According to MACE-MPA-0 (machine-learned potential), trigonal ordered Mg₀.₂₅Cd₀.₂₅Hg₀.₅Te (P3m1) has a cell volume per atom of 36.4 Å³/atom. According to HSE06, tetragonal Cs₂MnF₄ (cesium tetrafluoromanganate(II)) (I4/mmm) (remark: not the ground state) has a cell volume per atom of 20.2 Å³/atom.